First-principles data

Task: estimate the SevenNet-0 (machine-learned potential) result for Ga7P5As2 (space group R3m, #160) (+1.5% (10-10) biaxial strain).
Answer: strain energy Es 3.550 meV per atom and avg. in-plane stress (+ = tension) 1.736 GPa

Q: What does PBE+D4 give for GaAl3N4 (space group Pm) (+2% biaxial strain in the (010) plane, other dimensions held)?
A: The directionally averaged hole effective mass (harmonic mean) is 0.682 m_0.